DFT results

Crystal & System & Method & Remark & Result \\
\hline
4-layer stack of H-MoTe2 in AbA BcB CbC AcA stacking & stacking order: bottom → top, anions: uppercase & HSE06-D3(BJ) on r2SCAN+rVV10 geometries & not checked against measurements & electrostatic potential step (vacuum above minus below) 0.0 mV; out-of-plane 2D polarization (positive upward) 0.000 pC/m \\
parallel bilayer of PtSe2 on GaSe midway between AbbA BcA and AbbA CaB stacking & anion positions in capital letters, lowest plane first, strained to remove the lattice mismatch & HSE06-D3(BJ) on r2SCAN+rVV10 geometries & not checked against measurements & electrostatic potential step (vacuum above minus below) -111.2 mV \\